Simulation summary

We ran PBEsol0 on ordered SnPtS3Te0.5Se0.5 in Cm and found that its calculated energy gap is 1.92 eV.
We ran rVV10 on Hf2Ru6B in Fm-3m and found that its average DOS within approximately ±0.2 eV of the Fermi level is 1.287 states/eV per atom.